Computed values

1. zinc-blende AlP [F-43m], Ru on Al's site, charge +1, no free-carrier scattering, 1e20 defects/cm³: PBEsol (partly with r2SCAN force constants) + T-matrix and Boltzmann transport (remark: the same calculation in r2SCAN missed its lab check on dopants that give free carriers; the defect's scattering is probably a little low) average rate of phonon scattering by defects at 1 THz 0.34 ns⁻¹, average rate of phonon scattering by defects at 1.5 THz 2.2 ns⁻¹, average rate of phonon scattering by defects at 2 THz 12 ns⁻¹, average rate of phonon scattering by defects at 3 THz 130 ns⁻¹, average rate of phonon scattering by defects at 4 THz 66 ns⁻¹, average rate of phonon scattering by defects at 6 THz 61 ns⁻¹
2. bromellite (BeO), antimony dopant on a beryllium site (Sb_Be), defects of charge +3 at 1 × 10²⁰ cm⁻³, no scattering by free electrons or holes: r2SCAN + T-matrix and Boltzmann transport (remark: this method missed its lab check on dopants that give free carriers; the defect's scattering is probably a little low; its structure depends on the supercell's size) average rate of phonon scattering by defects at 3 THz 44 ns⁻¹, average rate of phonon scattering by defects at 4 THz 700 ns⁻¹, average rate of phonon scattering by defects at 6 THz 150 ns⁻¹, average rate of phonon scattering by defects at 8 THz 150 ns⁻¹, average rate of phonon scattering by defects at 12 THz 190 ns⁻¹, average rate of phonon scattering by defects at 16 THz 200 ns⁻¹
3. zinc-blende ZnTe, vacancy on the Zn sublattice, defects of charge -2 at 1 × 10²⁰ cm⁻³, no scattering by free electrons or holes: HSE06 (partly with r2SCAN force constants) + T-matrix and Boltzmann transport (remark: the same calculation in r2SCAN missed its lab check on dopants that give free carriers; the defect's scattering is probably a little low; a lower structure may have been missed; this charge state may not be the stable one) average rate of phonon scattering by defects at 0.5 THz 0.39 ns⁻¹, average rate of phonon scattering by defects at 1 THz 9.3 ns⁻¹, average rate of phonon scattering by defects at 1.5 THz 43 ns⁻¹, average rate of phonon scattering by defects at 2 THz 56 ns⁻¹
4. wurtzite GaN [P63mc], cerium dopant on a gallium site (Ce_Ga), defects of charge +1 at 1 × 10²⁰ cm⁻³, no scattering by free electrons or holes: r2SCAN + T-matrix and Boltzmann transport (remark: this method missed its lab check on dopants that give free carriers; the defect's scattering is probably a little low) average rate of phonon scattering by defects at 1 THz 0.58 ns⁻¹, average rate of phonon scattering by defects at 1.5 THz 5.3 ns⁻¹, average rate of phonon scattering by defects at 2 THz 70 ns⁻¹, average rate of phonon scattering by defects at 3 THz 110 ns⁻¹, average rate of phonon scattering by defects at 4 THz 54 ns⁻¹, average rate of phonon scattering by defects at 6 THz 46 ns⁻¹
5. wurtzite ZnO, iron in an interstitial position (Fe_i), 1 × 10^20 defects per cm^3, each with charge +2 and 4 unpaired electrons, no phonon scattering by free carriers: r2SCAN + T-matrix and Boltzmann transport (remark: this method missed its lab check on dopants that give free carriers; the defect's scattering is probably a little low; leaves out scattering by the defect's spin or reorientation; the longest shear waves are probably too slow) average rate of phonon scattering by defects at 0.5 THz 0.061 ns⁻¹, average rate of phonon scattering by defects at 1 THz 1.3 ns⁻¹
6. zinc-blende GeSi, gold dopant on a germanium site (Au_Ge), ordered model, q = +1, n_def = 1×10²⁰ cm⁻³, without phonon-carrier scattering: HSE06 (partly with r2SCAN force constants) + T-matrix and Boltzmann transport (remark: the same calculation in r2SCAN missed its lab check on dopants that give free carriers; rough, as its electronic state depends on the k-points; the real, disordered material conducts heat much less well; rough, as an atom is too loosely held to be harmonic; the force constants are rough) average rate of phonon scattering by defects at 0.5 THz 42 ns⁻¹, average rate of phonon scattering by defects at 1 THz 120 ns⁻¹, average rate of phonon scattering by defects at 1.5 THz 55 ns⁻¹, average rate of phonon scattering by defects at 2 THz 270 ns⁻¹, average rate of phonon scattering by defects at 3 THz 110 ns⁻¹, average rate of phonon scattering by defects at 4 THz 100 ns⁻¹
7. 4H-SiC, sodium dopant on a carbon site (Na_C), 4H, hexagonal C site, q=+2, 1 unpaired e⁻, Na in a vacancy–interstitial-like position, 1·10²⁰ defects per cm³, free-carrier scattering neglected: HSE06 (partly with r2SCAN force constants) + T-matrix and Boltzmann transport (remark: the same calculation in r2SCAN missed its lab check on dopants that give free carriers; the defect's scattering is probably a little low; leaves out scattering by the defect's spin or reorientation; from a small supercell, whose images affect the defect strongly; rough, as a distortion around the defect is nearly unstable) average rate of phonon scattering by defects at 2 THz 3.9 ns⁻¹, average rate of phonon scattering by defects at 3 THz 400 ns⁻¹, average rate of phonon scattering by defects at 4 THz 73 ns⁻¹, average rate of phonon scattering by defects at 6 THz 130 ns⁻¹, average rate of phonon scattering by defects at 8 THz 150 ns⁻¹, average rate of phonon scattering by defects at 12 THz 150 ns⁻¹
8. diamond (C), substitutional calcium impurity (Ca_C), defect conc. 1E20/cm³, charge 0: r2SCAN + T-matrix and Boltzmann transport (remark: this method missed its lab check; rough, as its electronic state depends on the k-points; sensitive to a small gap between the defect's levels) average rate of phonon scattering by defects at 4 THz 1.9 ns⁻¹, average rate of phonon scattering by defects at 6 THz 240 ns⁻¹, average rate of phonon scattering by defects at 8 THz 280 ns⁻¹, average rate of phonon scattering by defects at 12 THz 140 ns⁻¹, average rate of phonon scattering by defects at 16 THz 160 ns⁻¹, average rate of phonon scattering by defects at 24 THz 150 ns⁻¹
9. rutile SnO2 [P42/mnm], Al on Sn's site, neutral, 1 unpaired electron, 1e20 defects/cm³: HSE06 (partly with r2SCAN force constants) + T-matrix and Boltzmann transport (remark: the same calculation in r2SCAN missed its lab check; leaves out scattering by the defect's spin or reorientation) average rate of phonon scattering by defects at 1.5 THz 3.3 ns⁻¹, average rate of phonon scattering by defects at 2 THz 11 ns⁻¹, average rate of phonon scattering by defects at 3 THz 52 ns⁻¹, average rate of phonon scattering by defects at 4 THz 70 ns⁻¹, average rate of phonon scattering by defects at 6 THz 86 ns⁻¹, average rate of phonon scattering by defects at 8 THz 99 ns⁻¹
10. B1 MgO, rhenium dopant on a magnesium site (Re_Mg), defects of charge -1 at 1 × 10²⁰ cm⁻³, no scattering by free electrons or holes: HSE06 (partly with r2SCAN force constants) + T-matrix and Boltzmann transport (remark: the same calculation in r2SCAN missed its lab check on dopants that give free carriers; the defect's scattering is probably a little low) average rate of phonon scattering by defects at 2 THz 7.1 ns⁻¹, average rate of phonon scattering by defects at 3 THz 69 ns⁻¹, average rate of phonon scattering by defects at 4 THz 400 ns⁻¹, average rate of phonon scattering by defects at 6 THz 190 ns⁻¹, average rate of phonon scattering by defects at 8 THz 120 ns⁻¹, average rate of phonon scattering by defects at 12 THz 140 ns⁻¹
11. corundum-type Ga2O3, aluminum in an interstitial position (Al_i), defects of charge +3 at 1 × 10²⁰ cm⁻³, no scattering by free electrons or holes: r2SCAN + T-matrix and Boltzmann transport (remark: this method missed its lab check on dopants that give free carriers; the defect's scattering is probably a little low) average rate of phonon scattering by defects at 1.5 THz 9.8 ns⁻¹, average rate of phonon scattering by defects at 2 THz 36 ns⁻¹, average rate of phonon scattering by defects at 3 THz 270 ns⁻¹, average rate of phonon scattering by defects at 4 THz 190 ns⁻¹, average rate of phonon scattering by defects at 6 THz 170 ns⁻¹, average rate of phonon scattering by defects at 8 THz 230 ns⁻¹
12. ZnInGaO4 [R3m], selenium dopant on an oxygen site (Se_O), ordered cell, site: O, coordination: 1 Ga + 3 Zn, charge: 0, defect conc.: 1E+20 cm-3: r2SCAN + T-matrix and Boltzmann transport (remark: this method missed its lab check; the real, disordered material conducts heat much less well) average rate of phonon scattering by defects at 1.5 THz 4.1 ns⁻¹
13. cubic indium sesquioxide, Er on the In site, indium site of C2 point symmetry, charge q = +2, scattering from mobile carriers omitted, [defect] = 1 × 10²⁶ m⁻³: PBEsol (partly with r2SCAN force constants) + T-matrix and Boltzmann transport (remark: the same calculation in r2SCAN missed its lab check on dopants that give free carriers; the defect's scattering is probably a little low) average rate of phonon scattering by defects at 0.5 THz 0.097 ns⁻¹, average rate of phonon scattering by defects at 1 THz 1.5 ns⁻¹, average rate of phonon scattering by defects at 1.5 THz 8.8 ns⁻¹, average rate of phonon scattering by defects at 2 THz 37 ns⁻¹, average rate of phonon scattering by defects at 3 THz 100 ns⁻¹, average rate of phonon scattering by defects at 4 THz 86 ns⁻¹
14. zinc-blende ZnSe, arsenic dopant on a zinc site (As_Zn), defects of charge +1 at 1 × 10²⁰ cm⁻³, no scattering by free electrons or holes: r2SCAN + T-matrix and Boltzmann transport (remark: this method missed its lab check on dopants that give free carriers; the defect's scattering is probably a little low) average rate of phonon scattering by defects at 0.5 THz 0.44 ns⁻¹, average rate of phonon scattering by defects at 1 THz 16 ns⁻¹, average rate of phonon scattering by defects at 1.5 THz 120 ns⁻¹, average rate of phonon scattering by defects at 2 THz 52 ns⁻¹, average rate of phonon scattering by defects at 3 THz 24 ns⁻¹
15. Si-I, substitutional manganese impurity (Mn_Si), 1 × 10^20 defects per cm^3, each with charge +1 and 2 unpaired electrons, no phonon scattering by free carriers: PBEsol (partly with r2SCAN force constants) + T-matrix and Boltzmann transport (remark: the same calculation in r2SCAN missed its lab check on dopants that give free carriers; leaves out scattering by the defect's spin or reorientation; from a small supercell, whose images affect the defect strongly; sensitive to a small gap between the defect's levels) average rate of phonon scattering by defects at 1 THz 0.39 ns⁻¹, average rate of phonon scattering by defects at 1.5 THz 2.3 ns⁻¹, average rate of phonon scattering by defects at 2 THz 12 ns⁻¹, average rate of phonon scattering by defects at 3 THz 130 ns⁻¹, average rate of phonon scattering by defects at 4 THz 110 ns⁻¹, average rate of phonon scattering by defects at 6 THz 110 ns⁻¹
16. hexagonal InN, boron dopant on an indium site (B_In), 1E20 defects/cm3, defect charge +1 e, 1 unpaired e⁻, B relaxed away from the ideal site, free-carrier scattering not included: r2SCAN + T-matrix and Boltzmann transport (remark: this method missed its lab check on dopants that give free carriers; the defect's scattering is probably a little low; leaves out scattering by the defect's spin or reorientation) average rate of phonon scattering by defects at 0.5 THz 0.052 ns⁻¹, average rate of phonon scattering by defects at 1 THz 0.81 ns⁻¹, average rate of phonon scattering by defects at 1.5 THz 4.4 ns⁻¹, average rate of phonon scattering by defects at 2 THz 18 ns⁻¹, average rate of phonon scattering by defects at 3 THz 67 ns⁻¹, average rate of phonon scattering by defects at 4 THz 77 ns⁻¹